First-principles data

Calculations on Cu6Mn9O20 (#8) with r2SCAN+U yield a largest atomic moment of 3.98 μB, a magnetisation of 0.92 T and a lead of parallel spins over the best other order of -38 meV per magnetic atom.